First-principles data

r2SCAN shifted to the HSE06 gap predicts that BaPuO3 [Pnma] has a refractive index at 589 nm (along a) of 2.22, a refractive index at 589 nm (along b) of 2.27 and a refractive index at 589 nm (along c) of 2.23. r2SCAN shifted to the HSE06 gap gives chalcopyrite BeGeN$_{2}$ a refractive index at 589 nm (across c) of 2.22 and a refractive index at 589 nm (along c) of 2.21. r2SCAN+rVV10 shifted to the HSE06 gap gives trigonal ordered HfSe$_{0.5}$S$_{1.5}$ [P$\bar{3}$m1] a refractive index at 589 nm (across c) of 3.49 and a refractive index at 589 nm (along c) of 2.92. r2SCAN shifted to the HSE06 gap predicts that monoclinic RbCuTiS$_{3}$ [P2$_{1}$/m] has a refractive index at 589 nm (at 26° from a) of 2.66, a refractive index at 589 nm (along b) of 3.40 and a refractive index at 589 nm (at 50° from c) of 3.91. r2SCAN+rVV10 shifted to the HSE06 gap gives monoclinic niobium pentachloride [P2$_{1}$/c] a refractive index at 589 nm (along b) of 2.16, a refractive index at 589 nm (at 62° from c) of 2.17 and a refractive index at 589 nm (at 18° from a) of 2.35. r2SCAN+U shifted to the HSE06 gap gives MnAl2Sb2(PO4)6 [P21/c] a refractive index at 589 nm (along b) of 1.64, a refractive index at 589 nm (at 40° from c) of 1.64 and a refractive index at 589 nm (at 39° from a) of 1.65. r2SCAN shifted to the HSE06 gap predicts that GaCmTeO6 [P-31c] has a refractive index at 589 nm (across c) of 1.93 and a refractive index at 589 nm (along c) of 1.92. r2SCAN shifted to the HSE06 gap predicts that Ca3Ce2PuN6 [C2/m, #12] has a refractive index at 589 nm (nearly perpendicular to the ab plane) of 2.98, a refractive index at 589 nm (along b) of 3.40 and a refractive index at 589 nm (at 4° from a) of 3.60. r2SCAN+rVV10 shifted to the HSE06 gap predicts that CsRbNpS3 [C2/c] has a refractive index at 589 nm (nearly perpendicular to the bc plane) of 1.95, a refractive index at 589 nm (along b) of 2.17 and a refractive index at 589 nm (at 7° from c) of 2.53. r2SCAN+rVV10 shifted to the HSE06 gap predicts that tetragonal Ag$_{5}$GaCl$_{8}$ [I$\bar{4}$] has a refractive index at 589 nm (across c) of 1.87 and a refractive index at 589 nm (along c) of 1.88. r2SCAN+U+rVV10 shifted to the HSE06 gap predicts that monoclinic CsKMnI$_{4}$ [P2$_{1}$/m] has a refractive index at 589 nm (nearly perpendicular to the bc plane) of 1.87, a refractive index at 589 nm (at 8° from b) of 1.87 and a refractive index at 589 nm (along c) of 1.89. r2SCAN+rVV10 shifted to the HSE06 gap gives triclinic C$_{16}$H$_{12}$N$_{2}$NiO$_{8}$S$_{4}$ [P$\bar{1}$] a refractive index at 589 nm (at 31° from b) of 1.60, a refractive index at 589 nm (at 55° from a) of 1.98 and a refractive index at 589 nm (at 46° from a) of 2.49. r2SCAN shifted to the HSE06 gap predicts that Cs4PdGe2O7 [P-1] has a refractive index at 589 nm (at 34° from b) of 1.69, a refractive index at 589 nm (at 26° from a) of 1.71 and a refractive index at 589 nm (at 49° from c) of 1.80. r2SCAN+rVV10 shifted to the HSE06 gap gives orthorhombic AuPSe [Pca2$_{1}$] a refractive index at 589 nm (along a) of 3.44, a refractive index at 589 nm (along b) of 5.73 and a refractive index at 589 nm (along c) of 6.09. r2SCAN shifted to the HSE06 gap predicts that Rb2C2 [Pnma] has a refractive index at 589 nm (along a) of 1.78, a refractive index at 589 nm (along b) of 1.63 and a refractive index at 589 nm (along c) of 1.67. r2SCAN+rVV10 shifted to the HSE06 gap predicts that tetragonal Ra(OH)Br·2H$_{2}$O [P4/nmm] has a refractive index at 589 nm (across c) of 1.72 and a refractive index at 589 nm (along c) of 1.69.